Simulation summary

Q: What does r²SCAN give for migration of the H interstitial in hexagonal tantalum disilicide (TaSi<sub>2</sub>) in P6<sub>2</sub>22 (top of the minimum-energy path for diffusion along [001], 2 Si and 1 Ta in the coordination shell of H)?
A: The energy ħω of the lower of the two H modes transverse to the diffusion path (frozen lattice) is 182 meV and the ħω of H (stiffer of two modes perpendicular to the path, fixed host) is 212 meV.